First-principles data

orthorhombic C2Cl4N3P (Cmcm), at 0.5 GPa by rVV10 (remark: doubtful) -> CBM effective mass 3.28 m₀